First-principles data

Compound & Symmetry & Theory & Sizes of spin moments (with spin-orbit coupling, Cu) [μB] \\
\hline
Cu(IO$_{3}$)$_{2}$ & P2$_{1}$, no. 4 & r2SCAN & 0.69 \\